Within r2SCAN meta-GGA, tetragonal Cs4MgZn5Te8 in P-42m is found to have a magnetic moment of 0.00 μB per atom.
tetragonal Zn3BeS4 in I-42m was studied in r2SCAN meta-GGA, where its magnetic moment equals 0.00 μB per atom.
hexagonal Ag3B5O9 in P-6m2 was studied in r2SCAN meta-GGA, where its magnetic moment equals 0.00 μB per atom.
Within r²SCAN+rVV10, trigonal Bi6CdTe4 in P-3m1 is found to have a magnetic moment of 0.00 μB per atom.